At the r2SCAN+rVV10 level, NaB3O5 in P21 shows an enthalpy of formation of -2.5 eV atom⁻¹. Experimentally, Na2B6O10 (phase not stated) has a formation enthalpy of -4580.6 kJ/mol.
At the r2SCAN+U level, Mn3Li2F12 in R-3 shows an enthalpy of formation of -2.8 eV atom⁻¹.
At the r2SCAN level, TiCr3S6 in Cmc2_1 shows an enthalpy of formation of -1.2 eV atom⁻¹.
According to PBE, Cs2CeF6 in Fm-3m has an enthalpy of formation of -3.3 eV atom⁻¹.
According to r2SCAN+rVV10, MoTaTi2 in F-43m (non-spin-polarized) has an enthalpy of formation of 0.0 eV atom⁻¹.
At the rev-vdW-DF2 level, Hf3Te2S4 in P-3m1 shows an enthalpy of formation of -1.3 eV atom⁻¹.
According to r2SCAN, MgNi4B in P6/mmm has an enthalpy of formation of -0.2 eV atom⁻¹.
At the r2SCAN level, spinel Fe2ZnO4 shows an enthalpy of formation of -1.6 eV atom⁻¹. As measured, Fe2ZnO4 (Fd-3m) has a formation enthalpy of -1171.9 kJ/mol (franklinite, 298 K).
At the r2SCAN level, Lu2Ni2Sn in Cmmm shows an enthalpy of formation of -0.6 eV atom⁻¹.
At the r2SCAN level, GaSrLiAs2 in Cmme shows an enthalpy of formation of -0.9 eV atom⁻¹.
According to r2SCAN+U, TlFe2F7 in P4/mbm has an enthalpy of formation of -2.5 eV atom⁻¹.
At the PBEsol level, Be3Ni5 in P4/mmm shows an enthalpy of formation of -0.4 eV atom⁻¹.
At the r2SCAN level, NiTiH in Pmma shows an enthalpy of formation of -0.4 eV atom⁻¹.
At the r2SCAN level, InAu4 in P2_1/m shows an enthalpy of formation of -0.1 eV atom⁻¹.
At the r2SCAN level, NdP5 in P21/m shows an enthalpy of formation of -0.7 eV atom⁻¹.
At the r2SCAN level, NaIrSe2 in Fd-3m shows an enthalpy of formation of -0.7 eV atom⁻¹.
According to r2SCAN+rVV10, BeF2 in I-43m has an enthalpy of formation of -3.5 eV atom⁻¹. Measurements on BeF2 (phase not stated) find a formation enthalpy of -1026.8 kJ/mol (298 K).
At the r2SCAN+rVV10 level, Mg3Mn2ZnP4 in P3m1 shows an enthalpy of formation of -0.6 eV atom⁻¹.
According to PBE, SnZnPd4Lu2 in P4/mmm has an enthalpy of formation of -0.8 eV atom⁻¹.
At the PBE level, CdSmCsSe3 in Cmcm shows an enthalpy of formation of -1.4 eV atom⁻¹.
According to r2SCAN+rVV10, CsPbO4C in P1 has an enthalpy of formation of -1.5 eV atom⁻¹.
At the r2SCAN level, SnCuGd in P6_3mc shows an enthalpy of formation of -0.6 eV atom⁻¹.
At the r2SCAN level, ReU2B6 in Pbam shows an enthalpy of formation of -0.6 eV atom⁻¹.
According to r2SCAN+rVV10, EuPb in P4/mmm has an enthalpy of formation of -0.7 eV atom⁻¹.